Within DFT-PBE, Li2TaVO6 (space group P4/m) (remark: doubtful) is found to have a directional harmonic mean hole mass ⟨1/mh*⟩⁻¹ of 1.875 m_0.

ordered YTa0.5Nb0.5O4 (space group C2) was studied in DFT-PBEsol, where its directional harmonic mean hole mass ⟨1/mh*⟩⁻¹ equals 1.786 m_0.